Computed values

Sc2Al [P63/mmc], (21-30) facet by r2SCAN → surface energy 1.42 J/m²
ZrPtCu4 [F-43m], (211) facet by r²SCAN+rVV10 → surface energy 2.36 J/m²
Ca3MoO6 [P21/c], (112) facet by r2SCAN → surface energy 1.03 J/m²
LaPd5 [P6/mmm], (10-11) facet by r2SCAN → surface energy 1.51 J/m²
Hf3Tl [I4/mmm], (100) facet by r2SCAN → surface energy 1.75 J/m²
CuZn18W17N36 [P3m1], (111) facet by r2SCAN → surface energy 1.84 J/m²
In2SbTe [P4/mmm], (110) facet by r²SCAN+rVV10 → surface energy 0.42 J/m²
L12 NbIr3, (111) facet by r2SCAN → surface energy 2.81 J/m²
Na3U4O12 [Im-3], (301) facet by r2SCAN → surface energy 1.08 J/m²
HfTa3Si2 [Fmm2], (111) facet by r2SCAN → surface energy 2.61 J/m²
Ti3Si2 [P4/mbm], (100) surface by r2SCAN → surface energy 2.38 J/m²
CdGa4As4S [R3m], (11-23) surface by r²SCAN+rVV10 (remark: may be polar) → surface energy 0.95 J/m²
BaNpO4 [Pbcm], (102) facet by r2SCAN → surface energy 0.74 J/m²
LiNbO3 [Pnma], (021) facet by r2SCAN → surface energy 0.69 J/m²
Ti6ON2 [P42/mnm], (210) surface by r²SCAN+rVV10 → surface energy 2.50 J/m²
Sr3NiZn2 [Pnma], (011) facet, nonmagnetic calculation by r²SCAN+rVV10 → surface energy 0.72 J/m²
ScNi4Au [F-43m], (211) facet by r2SCAN → surface energy 2.08 J/m²
LiSb3O8 [P21/c], (010) facet by r2SCAN → surface energy 1.48 J/m²
Mg8Cd7ZnTe4Se12 [P1], (131) facet by r2SCAN → surface energy 0.42 J/m²
AgCu7Ga8O16 [C2/m], (130) facet by r2SCAN → surface energy 0.97 J/m²
half-Heusler ZrPdSn, (310) facet by r²SCAN+rVV10 → surface energy 2.08 J/m²
Nb6ReAu [Pm-3], (210) surface by r2SCAN → surface energy 2.62 J/m²
ordered Sn0.75Si0.25 [P-4m2], (111) facet by r²SCAN+rVV10 → surface energy 0.87 J/m²
ordered Hg0.5Cd0.5Te [I-42d], (001) facet by r2SCAN → surface energy 0.24 J/m²
ZnCr2O4 [Fd-3m], (310) facet by r2SCAN (remark: may be polar) → surface energy 1.99 J/m²
MgZn2O3 [Cmc21], (310) facet by r²SCAN+rVV10 → surface energy 1.40 J/m²
Dy3Sc2S7 [C2/m], (31-1) facet by r2SCAN → surface energy 0.67 J/m²
Cd3TeSe2 [Cc], (33-1) facet by r²SCAN+rVV10 → surface energy 0.43 J/m²
HfMnAs [Pnma], (013) surface by r²SCAN+rVV10 → surface energy 1.92 J/m²
Ba3PdCd3 [C2/m], (10-1) surface by r2SCAN → surface energy 0.45 J/m²
α-Y2Si2O7, (010) facet by r2SCAN → surface energy 0.97 J/m²
V2FeGe [P42/mmc], (201) surface by r2SCAN → surface energy 2.25 J/m²